DFT results

We ran HSE06 on Ba4Sr2Te5S [Cm] and found that its average nearest-neighbor distance around S (CN = 6) is 3.256 Å and its average nearest-neighbor distance around Te (CN = 6) is 3.445 Å.